Ti₂Ge in I4/mmm, no. 139 by r²SCAN+SOC => E_f -0.6 eV atom⁻¹
FePd₄ in I4/m, no. 87 by HSE => E_f -0.3 eV atom⁻¹